DFT results

Crystal	Symmetry	Theory	Bulk modulus B [GPa]
Ti2CoIrGe2 (titanium cobalt iridium germanide)	Pmc2_1, no. 26	PET-OMat-S (machine-learned potential)	171